{"compound": "Li4BaBiSb", "space_group": "P2/m", "method": "HSE06 hybrid DFT", "computed E_g [eV]": 0.9}